Calculated properties

half-Heusler MnNiSb (F-43m), (331) surface; r²SCAN; specific surface energy 1.36 J/m2
AlPO4 (Pna21); r²SCAN+rVV10; formation energy from the elements -2.85 eV per atom; vs observed: AlPO4 (phase not stated): formation enthalpy -1733.8 kJ/mol (single crystal, 298 K)
BaLa2MnO6 (F-43m); r²SCAN+U; formation energy from the elements -2.96 eV per atom
Cl3PbRb (Cmcm); an optimally tuned hybrid (PBE-based, with a spin-orbit correction); calculated Eg^dir − Eg (optimally tuned hybrid) 0.13 eV
Zn4SiN4 (Pbca); r²SCAN; mass per unit volume 5.53 g/cc; E_hull (compound itself excluded from the hull) 30 meV atom⁻¹; cohesive energy (E_coh) 3.72 eV per atom
BiCGaO5 (Cmcm); r²SCAN+rVV10; mass per unit volume 6.49 g/cc; E_hull (compound itself excluded from the hull) 142 meV atom⁻¹; cohesive energy (E_coh) 4.99 eV per atom
MnP5Sc3Ti (R-3m); r²SCAN+rVV10 (remark: the magnetic order is undecided); magnetization M 0.34 μ_B/atom
CdCu2O4 (Fd-3m); r²SCAN+U; calculated band gap 0.46 eV